First-principles data

NiAu₃ [I4/mmm, #139]; PET-OMat-S (machine-learned potential); volume 16.2 Å³/atom
Pb3CdSe3Te [R3m]; PBEsol; elastic constant C13 43.65 GPa; elastic constant C33 76.05 GPa; elastic constant C44 30.49 GPa; Poisson's ratio (Hill average) 0.323; longitudinal speed of sound in a polycrystal 3.216 km/s; transverse speed of sound in a polycrystal 1.646 km/s